Simulation summary

| Crystal | Case | Functional | Remark | Transition level above valence band of amorphous ZrO2 (+3/+2) [eV] |
|---|---|---|---|---|
| V_O with added H near the a-ZrO₂/a-Al₂O₃ interface | 0.1 angstroms inside the Al₂O₃ (amorphous) from interface 1 | HSE06 | one site in one model; a metastable level; the glass itself may hold the carrier; the passivant doesn't stay bonded at the defect; a nearby site is lower; a lower state of another sort isn't counted; includes a wider rearrangement of the stack; this method missed its lab check | 4.74 |